DFT results

formula & space group & case & method & mean outward shift of the defect site's first shell of neighbours [Å] & largest shift of a host atom [Å] \\
\hline
rhombohedral ordered BaGa$_{0.5}$Al$_{0.5}$ & R3m & neutral point defect V$_{Al}$, 28-atom supercell & r²SCAN & 0.173 & 0.235 \\